## Co4InSe8 (F-43m)
r²SCAN results
elastic tensor component C11: 90.2 GPa
elastic tensor component C12: 56.2 GPa
elastic tensor component C44: 9.6 GPa